Sn3CuO4 in Amm2, no. 38, isolated sheet, 1 layer
functional: DFT-LDA
remark: doubtful
work function φ: 5.0 eV

BaRu2Ge2 in Fddd, (100) surface, 6.3 Å film
functional: r²SCAN
work function φ: 3.7 eV